First-principles data

1. SiSn (P63mc, no. 186): MACE-MPA-0 (machine-learned potential) volume per atom 27 Å3/atom